trigonal silver fulminate (AgNCO) in R-3, Li substituting for Ag, 1 in 6 by DFT (r2SCAN) => unit cell dimension c 5.540 Å, doped-site bond distance d<sub>avg</sub>, averaged over the 2 nearest neighbours 2.038 Å, relative change in volume per atom -2.555 %
CaAl<sub>3</sub>Ge in P1, triclinic, substitutional As impurity at the Ge site, 20% As doping by DFT (LDA) => electronic DOS in a window of about ±0.4 eV centered on the Fermi energy 0.421 states/eV per atom
In<sub>7</sub>NP<sub>6</sub> in Imm2, orthorhombic, neutral missing In atom (site 4 of 4), 28-atom host supercell by SCAN+rVV10 (remark: doubtful: the moment doesn't fit the electron count, so bands are partly filled on this k-mesh) => theoretical gap between the highest occupied and lowest unoccupied levels 0.000 eV
LaYBi in I4/mmm, Zr substituting for La, 1 in 10 by DFT (LDA) (remark: doubtful: it includes the strain energy of another functional's geometry) => substitutional energy 0.59 eV